Calculated properties

* α-AuTi, Co substituting for Ti, 1/16 substitution: HSE06 (remark: doubtful: the cells may be in different spin or electronic states, so their differences needn't come from the stated change) electronic density of states near the Fermi level (within about 0.4 eV) 0.417 states/eV per atom
* RbSbS2 (P-1), neutral Sb interstitial, 32-atom cell, from the pure elements: PET-OMat-S (machine-learned potential) defect formation energy 1.45 eV
* PtS2SnTe2 (#44), P substituting for Te (next to 2 Pt and 1 Sn), 1/8 substitution: HSE03 electronic density of states near the Fermi level (within about 0.4 eV) 0.131 states/eV per atom
* L10 CoPt, Au substituting for Co, 1/16 substitution: PBEsol electronic density of states near the Fermi level (within about 0.4 eV) 1.145 states/eV per atom, degree of spin polarisation around EF -54.90 %, M_tot per cell 34.48 μB, maximum atom-resolved spin moment 1.932 μB
* Li2AlGaSe4 (P-42m): HSE12 (remark: doubtful: it includes the strain energy of another functional's geometry) energy of mixing ΔE_mix (reference states: LiGaSe2 and LiAlSe2, both in space group P-4m2) 0.169 meV per atom
* C2PtTi3 (#194): HLE17 electronic density of states near the Fermi level (within about 0.4 eV) 0.638 states/eV per atom
* Cl6Cs2MnTl, (110)-oriented slab, around 8 Å in thickness, indices relative to the ordered structure's axes: PBEsol unit cell dimension a 7.467 angstrom, lattice constant b 10.56 angstrom, mean nearest-neighbor separation 2.637 angstrom, distance between the outermost atomic planes 6.397 angstrom
* Ag6AlCu5 (#38), neutral vacant Cu site (next to 4 Ag, 2 Al and 6 Cu), pure-element reservoirs, 36-atom supercell: BEEF-vdW (remark: doubtful: it includes the strain energy of another functional's geometry) defect formation energy 0.65 eV
* Al3Rh2 (#164): HSE06 (remark: doubtful: it includes the strain energy of another functional's geometry) ΔHf -1.01 eV/atom
* ordered ZnS0.5Se0.5 (#26), Cu substituting for Zn (site 3 of 4), 1/16 substitution: r²SCAN+SOC substitutional energy 1.73 eV
* HfSe3 (#11): rVV10 average bond length from Se to its 4 closest atoms 2.780 angstrom
* AgLaYZn (#99), neutral vacant Y site, pure-element reservoirs, 32-atom supercell: PBEsol defect formation energy 2.11 eV
* Au4GaSb2Sn (#139), (1 0 0) face, 14.0 Å slab: PBEsol theoretical energy gap 0.00 eV
* HfSeTe (#216): HSE06 theoretical smallest valence-to-conduction band gap at the same k-point 0.306 eV
* AlCaN3Si (#4), neutral O interstitial defect, pure-element reservoirs, 36-atom supercell: SevenNet-0+D3(BJ) (machine-learned potential) defect formation energy 0.07 eV
* FeLiO3 (#1), Ru substituting for Fe (site 2 of 2), 1/6 substitution: r2SCAN (remark: not the ground state; doubtful) substitutional energy 0.85 eV
* Cd5PbS3Se3 (#8), neutral Li interstitial defect, pure-element reservoirs, 36-atom supercell: r2SCAN (remark: doubtful) defect formation energy -0.50 eV
* rocksalt NiO, H substituting for O, 1/16 substitution: r²SCANh (remark: not the ground state) theoretical largest eigenvalue gap in the neighborhood of the Fermi level 1.753 eV, M_tot per cell 31 μB, maximum atom-resolved spin moment 1.734 μB [experimental value: undoped NiO (rock salt, Fm-3m): band gap = 3.7 eV]
* ordered Ta0.5Nb0.5Mo (#123), (1 1 0) face, 6.8 Å slab: HSE06 (remark: doubtful: it includes the strain energy of another functional's geometry) surface energy σ 3.06 J/m²
* Ta8Ag (I4/mmm), (110) surface, 13.6 Å film: MS-PBEl electronic density of states near the Fermi level (within about 0.2 eV) 1.070 states/eV per atom
* SnTe3 (#123), (1 1 0) face, 9.4 Å slab: r2SCAN electronic density of states near the Fermi level (within about 0.2 eV) 0.393 states/eV per atom
* AlAu2, (110)-oriented slab, thickness of about 10 Å, with substitution of the outermost Au by Cu: LDA electron work function 4.68 eV
* ordered Ga0.5Al2.5N2P (#156): r2SCAN unit cell dimension a 3.342 angstrom, cell length c 16.52 angstrom
* Sr4HgPb2 (R-3m), (0001) surface, 9.2 Å film: HSE12 theoretical energy gap 0.55 eV